DFT results

Within r2SCAN+U, Cu2VO3 (space group C2/m) is found to have a density of 5.57 g/cm³, an energy above competing phases of 42 meV/atom and a states at Fermi level of 0.26 per eV per atom.
Within spin-polarised G0W0@HSE06 (with PBEsol+U's spin-orbit coupling added), FeMoO4 (space group C2/m) (start: HSE06) is found to have a band gap by G0W0 from HSE06 with spin-orbit coupling of 1.69 eV, a splitting of the conduction edge between the spins by G0W0 from HSE06 with spin-orbit coupling of 0.00 eV and a margin from the conduction edge up to the lowest empty d level by G0W0 from HSE06 with spin-orbit coupling of 0.00 eV.